Compound, Symmetry, Case, Method, Remark, Magnetic moment per atom [μB/atom], observed
Y3MoSe6, "R-3, No. 148", -, SOGGA, doubtful, 0.24, -
Co5PtNi2, "I4/mmm, No. 139", -, HSE06, -, 1.48, -
HfMnAu6, "C2/m, No. 12", uniaxial strain ∥ [010]: +2.4%, HSE06, -, 0.58, -
CoNi7, "P-6m2, No. 187", -, HSE06, -, 0.94, -
V2CrIr9, P4/mmm, -, PBEsol, -, 0.11, -
clinopyroxene manganese metagermanate, -, in the ferromagnetic phase, HSE06, -, 1.00, -
Ru3CoPtNi, "P4mm, No. 99", -, r2SCAN, -, 0.47, -
MnNi7, "Im-3m, No. 229", same cell size and shape as MnFe7, AM05, -, 0.91, -
MnFe3PdNi3, "Imm2, No. 44", -, r2SCAN, -, 1.83, -
B20-type manganese monogermanide, -, uniaxial strain ∥ [001]: -3%, LDA, -, 0.98, "unstrained MnGe (B20, P213): saturation moment per atom 0.95 μB (in a saturating field, 5 K, approximate; field-induced technical saturation above about 13 T, helimagnet, magnetization curves)"
La2Fe17, "R-3m, No. 166", +1% equibiaxial strain in (0001), HSE06, -, 2.37, -
Zr2MnPt9, "P4/mmm, No. 123", -, rSCAN, -, 0.41, -
Cr11Si5, "Pm-3m, No. 221", -, r2SCAN, doubtful, 0.62, -
Sr2FeTaO6, P4/mmm, +3% biaxial strain in the (001) plane, vdW-DF-cx, -, 0.36, -
HoKSe2, R-3m, on the lattice of HoTlSe2, HSE06, -, 1.00, -
Mg2MnPN4, "Fmm2, No. 42", -, MS-B86bl, -, 0.00, -